formula	space group	case	method	remark	result
hydroxylated α-cristobalite SiO2(101) with 4.9 single silanols per nm²	-	reaction O-Ru(EtCp)* + H2O → O-Ru(OH)* + EtCpH (co-reactant's ligand exchange; following O-H* + Ru(EtCp)(dmpd) → O-Ru(EtCp)* + Hdmpd; the grafted Ru is bonded to one O and one OH of the surface; dmpd = 2,4-dimethylpentadienyl), periodic surface cell, 1.63 nm²	HSE06-D3(BJ)//r²SCAN+rVV10	r2SCAN+rVV10 missed its lab check on barriers; a lower path may exist; a spin crossing wasn't calculated	barrier height referenced to the adsorbed state 1.32 eV; E_TS − E(separated reactants) 0.44 eV; reverse barrier relative to an intermediate state 0.36 eV; ΔE‡_overall, largest rise from any state to a subsequent one, desorption step included 3.79 eV
bare a-InGaZnO4	-	surface In atom (bonded to 4 O, and to F of the adsorbate; 1.2 Å below the adsorbate-free surface's top heavy atom) beside intact adsorbed SiF4, at a coverage of 0.86/nm²	HSE06 ΔSCF on r²SCAN+rVV10 geometries	its lab check passed, but had no case like this; one small patch, and a learned potential made the glass	indium 3d5/2 core-electron binding energy shift (ΔCEBE) from the same level in the substrate 0.50 eV
interstitial H near the SiO2/Si(001) interface	-	7.1 Å into the Si from interface 1, bonded to 2 Si at charge +1, bonded to 1 Si at charge -1, Fermi level at the VBM of Si, against H2 molecules	HSE06	one site in one model; its depth differs with its charge; not checked against measurements	ΔE_f, charge state -1 2.45 eV
hydroxylated m-HfO2(-111) (2.3 terminal OH/nm², 2.3 bridging OH/nm²)	-	reaction O-H* + MoO2Cl2 → O-MoO2Cl* + HCl, simulation cell cross-section 1.31 nm²	rev-vdW-DF2//r²SCAN+rVV10	r2SCAN+rVV10 missed its lab check on barriers; a lower path may exist	surface reaction barrier starting from the adsorbed state 0.35 eV; energy of the transition state with respect to the separated reactants -1.54 eV
bare C54-TiSi2(001) substrate against an amorphous SiO2 substrate with 4.1 × 10¹⁴ OH/cm²	-	initial uptake of tricarbonyl(trimethylenemethane)ruthenium after the inhibitor (dimethylamino)trimethylsilane (100 Pa; a layer with a one-molecule gap in each cell wherever it stays), precursor gas at 10 Pa	transition-state theory on rev-vdW-DF2//r²SCAN+rVV10 (no better than guessing on published processes)	this method missed its lab check on sticking probabilities; first steps on ideal surfaces, not a film's selectivity; one patch of a glass that a learned potential made; the reference surface relaxed to a lower form; the slab has a lower form; this approach missed its lab check on selectivity; uptake on SiO2 is rough; uptake on TiSi2(001) is rough	base-10 logarithm of the TiSi2(001)-to-SiO2 uptake rate ratio at 150 °C 20.2
Ru(0001) slab with an ordered (2×2) overlayer of O adatoms in threefold hcp positions (¼ monolayer)	-	intact adsorbed HexSH, at a coverage of 0.99/nm²	r²SCAN on r²SCAN+rVV10 geometries	-	work function after adsorption 3.98 eV
3C-SiC	F-43m, No. 216	N_i, charge 0, 1 unpaired e⁻, defect conc. 1E20/cm³	PBEsol (partly with r²SCAN force constants) + T-matrix and Boltzmann transport	the same calculation in r2SCAN missed its lab check; leaves out scattering by the defect's spin or reorientation; from a small supercell, whose images affect the defect strongly; rough, as its distortion may be an artifact of one k-point	mean phonon-defect scattering rate τ⁻¹ at 2 THz from the force-constant perturbation V_K alone 0.91 ns⁻¹; mean phonon-defect scattering rate τ⁻¹ at 3 THz from the force-constant perturbation V_K alone 7.2 ns⁻¹; mean phonon-defect scattering rate τ⁻¹ at 4 THz from the force-constant perturbation V_K alone 52 ns⁻¹; mean phonon-defect scattering rate τ⁻¹ at 6 THz from the force-constant perturbation V_K alone 190 ns⁻¹; mean phonon-defect scattering rate τ⁻¹ at 8 THz from the force-constant perturbation V_K alone 100 ns⁻¹; mean phonon-defect scattering rate τ⁻¹ at 12 THz from the force-constant perturbation V_K alone 60 ns⁻¹
H-terminated Ge(111) (one H per surface Ge atom)	-	recoil ejection of GeH from the surface, whole GeH group kicked along the outward surface normal, 3 Ge–Ge bonds to the surface, group's Ge atom 1.55 Å below the topmost atom, 1.25 nm² cell, 0 K	PBEsol on r²SCAN geometries	the same calculation in r2SCAN missed its lab check on differences between elements' cohesive energies	neutral GeH removal energy at frozen geometry 5.56 eV
gaseous PbOF	-	name: fluorooxolead	ωB97X-D3(BJ)	-	stockholder (Hirshfeld) charge on Pb 0.66 e; stockholder (Hirshfeld) charge on O -0.30 e; stockholder (Hirshfeld) charge on F -0.36 e; Hirshfeld ρ_s(Pb) 0.01; Hirshfeld ρ_s(O) 0.97; Hirshfeld ρ_s(F) 0.01
C-doped SiGe (F-43m, 3.7×10²⁰ cm⁻³, 1.56% of Ge sites substituted)	-	periodically doped ordered alloy, neutral impurities, r2SCAN cell parameters from before doping, excluding SOC	r2SCAN	not checked against measurements	rms electron–defect scattering matrix element of the dopant multiplied by supercell volume Ω, for q = 0.57 Å⁻¹ at 0.04 eV from the conduction band edge 57 eV Å³
Si3N4	-	recoiling N atom, β-Si3N4 structure, on a threefold axis, bonded to 3 Si, 182-atom cell at 0 K, kicked along [0.03 -0.27 0.24 1], 41° from pointing at a bonded neighbour, on a line that passes 0.9 Å from the N atom 2.7 Å ahead	r²SCAN molecular dynamics	not checked against measurements	threshold displacement energy for any permanent damage 16.4 eV; threshold displacement energy for Frenkel pair formation (not necessarily involving the struck atom) 16.4 eV
a-InGaZnO (In:Ga:Zn = 2:1:1)	-	Zn atom (bonded to 4 O; 3.92 Å from the defect) at an O vacancy holding one H (charge +1; as H on metal; the missing O was bonded to 3 In and 1 Zn; nearest metals In at 1.9 Å, In at 2.5 Å, Zn at 2.6 Å, In at 2.7 Å and In at 3.3 Å)	r2SCAN	not checked against measurements; a learned potential made the glass; includes a lasting rearrangement of the glass; without the cell's charged background, about 0.2 eV higher per unit of positive charge; with the core hole its sign may differ	initial-state ΔBE(Zn 1s) vs. the Zn mean in the defect-free film -0.43 eV; Zn 1s BE shift (initial state only, same atom, defective minus pristine) -0.01 eV
[Ga(OH)3(H2O)2](aq)	-	singlet trigonal-bipyramidal complex	ωB97M-V/SMD//B3LYP-D4 with 12 explicit outer waters	-	average total IAO charge on the outer-sphere water molecules -0.07 e
single Mo adatom on Mo(110) with 25% of the surface-layer atoms replaced by Ge	-	-	r²SCAN+rVV10	the added element's arrangement is assumed	shortest distance to an Mo atom at the transition state of the lowest-barrier hop 2.22 Å; height h at the TS of the most favorable hop, above the top atom of the clean surface 1.53 Å; Bader charge at the transition state for the most favourable hop 0.05 e; magnitude of the adatom's Hirshfeld spin moment at the transition state of the lowest-barrier hop 0.00 Bohr magnetons
wurtzite GaN co-doped with Ca (12.5% of cation sites) and Si (12.5% of cation sites)	-	0 GPa, Ga36Ca6Si6N48 quasirandom supercell, single configuration	r²SCAN+rVV10	not checked against measurements	piezoelectric coupling coefficient k_t^2 2.3 %
clean Cu(110) surface	-	reaction aniline → NHPh* + H* (by N-H scission), simulation cell cross-section 1.08 nm²	optB88-vdW//r²SCAN+rVV10	r2SCAN+rVV10 missed its lab check on barriers	surface reaction barrier starting from the adsorbed state 1.33 eV; energy of the transition state with respect to the separated reactants 0.10 eV
2H-AlN	-	Cr_i, in the energetically most favorable arrangement on its migration route	HSE06	a rival form or path lies close; not checked against measurements	trace of the relaxation volume tensor for q = +3, E_F at the VBM 10.1 Å^3; relaxation volume in charge state +3 with the Fermi level at the conduction band minimum 31.1 Å^3
N2O adsorbate on the clean (0001) surface of titanium	-	coverage 0.84 × 10¹⁴ cm⁻², molecular state	r²SCAN+rVV10	the slab's magnetism is unchecked; the slab's magnetism is probably much exaggerated; at best metastable, as a reacted form is lower in r2SCAN+rVV10	ΔΦ 0.38 eV; size of the Hirshfeld-partitioned spin moment on the adsorbed species 0.04 Bohr magnetons
bcc Mo(110) / 29 O atoms per nm² / hcp Ru(0001) junction	-	from bottom to top, interface supercell of 14:15 surface cells, strain no more than 1.4%, close-packed rows 11° off those of the crystal before	LDA + Landauer transport	the same calculation in r2SCAN missed its lab check on sharp joins of pure metals; an idealized interface; its magnetic state is unsure; a lower structure may exist	resistance-area product 6.29 fΩ m²; mean electron reflection probability for incidence from the lower Mo 88.4 %; ⟨R⟩ for electrons impinging from the top Ru lead 91.4 %; ballistic Landauer conductance per unit area 0.1430 ×10¹⁵ S/m²
an adatom of Au on free-standing monolayer 1T-HfSe2	-	-	r²SCAN+rVV10	not checked against measurements	formation energy for charge state q = 0, with μ_Au from face-centered cubic Au 2.24 eV
the reaction SiCl3N(C(CH3)(NCH3))(CH3)* → SiCl2N(C(CH3)(NCH3))(CH3)* + Cl* on Si-terminated MnP-type RhSi(011) (axes b < a < c)	-	-	RPBE//rev-vdW-DF2	the saddle is mainly another motion than the bond's breaking	transition-state level on the energy profile, with the gas-phase reactant as zero 0.93 eV
gas-phase dissociation Se(vinyl)Cl → Se(vinyl) + Cl	-	-	PBE0-D3(BJ)//ωB97X-D3(BJ)	not checked against measurements	D_0 2.57 eV
In6/H-Si(111), with one H on every top Si atom	-	minimum-energy configuration found, non-reacted with the surface	PBEsol	the same calculation in r2SCAN+rVV10 missed its lab check; a larger cell may hold a lower, longer shape; a cluster reacted with the surface in this method; the flat form may be barely stable, or a saddle	energy released per atom when isolated adatoms aggregate into the cluster (positive if exothermic) 0.76 eV; cohesive energy per atom of the adsorbed cluster, including its bonding to the surface, vs. free atoms (positive = bound) 1.85 eV
Heusler Cu2ZrAl	Fm-3m	-	PBEsol + Boltzmann transport with electron-phonon scattering	the same calculation in r2SCAN missed its lab check	phonon-limited electrical resistivity at 295 K 17.4 μΩ·cm; electron mean free path at 295 K, ρλ/ρ_ph 6.95 nm
(CH3)3CNH2(ads) → (CH3)3CNH(ads) + H(ads) on Si-terminated TaSi2(10-12)	-	-	RPBE//rev-vdW-DF2	not checked against measurements	ΔE_rxn (species adsorbed separately) -0.29 eV
gas-phase reaction Al(Me-amd)(C2H5)2 → Al(C2H5)2 + Me-amd	-	Me-amd: N,N'-dimethylacetamidinate	a collision-limit estimate on ωB97M(2)//PBE0-D3(BJ) with Lindemann falloff	not checked against measurements	upper bound on the rate constant as log10(k/s⁻¹), 300 °C, 100 Pa N2 -25.9
thermal ALD of Al3Ti on Al-terminated Al3Ti(110) using Ti(N(CH3)2)4 followed by Al(CH3)3 and then H2	-	doses: 10 Pa for 2 s then 100 Pa for 10 s then 100 Pa for 10 s, with 5 s purges	a mean-field microkinetic model on rev-vdW-DF2 (worse than guessing on published processes)	this model missed its lab check; the model has no sink for the precursor's carbon, so any that stays limits growth; saturation is unsure, as dense layers rebuild the surface; no growth of Al3Ti, with solid TiC favoured; that may be false, as this functional puts deposition too far uphill; not yet steady	net number of Al atoms deposited per unit area per cycle at 100 °C -0.0053 atoms/nm²; net number of Ti atoms deposited per unit area per cycle at 100 °C 0.00 atoms/nm²; net number of Al atoms deposited per unit area per cycle at 200 °C -0.017 atoms/nm²; net number of Ti atoms deposited per unit area per cycle at 200 °C 0.00 atoms/nm²; net number of Al atoms deposited per unit area per cycle at 300 °C 0.00 atoms/nm²; net number of Ti atoms deposited per unit area per cycle at 300 °C 0.00 atoms/nm²
OH-terminated amorphous Al2O3 (7.2 OH nm⁻²)	-	reaction O-H* + Hf(OtBu)4 → O-Hf(OtBu)3* + tBuOH (Hf(OtBu)4 = tetrakis(tert-butoxo)hafnium), simulation cell cross-section 2.22 nm²	HSE06-D3(BJ)//r²SCAN+rVV10	r2SCAN+rVV10 missed its lab check on barriers; an approximate top, which may be no true saddle; includes a surface proton's move; one patch of a glass that a learned potential made; other bonds change too; the slab has a lower form	surface reaction barrier starting from the adsorbed state 0.20 eV
gas-phase dissociative electron attachment e⁻ + 4-CF3C6H4NH2 → C7H4F3⁻ (SMILES FC(F)(F)c1cc[c]cc1) + NH2	-	parent molecule: 4-(trifluoromethyl)aniline	PBE0-D3(BJ)//ωB97X-D3(BJ)	not checked against measurements	thermodynamic energy threshold E_thr at 0 K 3.10 eV
gaseous CoBr(CO)2⁻	-	doublet, anion of: bromodicarbonylcobalt	ωB97X-D3(BJ)	-	stockholder (Hirshfeld) charge on Co -0.12 e; stockholder (Hirshfeld) charge on Br -0.45 e; sum of the C and O Hirshfeld charges in each carbonyl ligand -0.22 e; Hirshfeld ρ_s(Co) 1.19; Hirshfeld ρ_s(Br) 0.07; Hirshfeld spin density on each carbonyl ligand -0.13
antipolar o-ZrO2 (Pbca) containing 12.5 cation% Si in successively filled adjacent cation layers perpendicular to [010] of the polar phase	-	Zr28Si4O64 supercell, zero stress	r²SCAN+rVV10	-	Si effective coordination number 4.3; mean bond distance of Si to its bonded neighbours 1.702 Å; Zr effective coordination number 6.6; mean bond distance of Zr to its bonded neighbours 2.143 Å; O effective coordination number 2.8; mean bond distance of O to its bonded neighbours 2.035 Å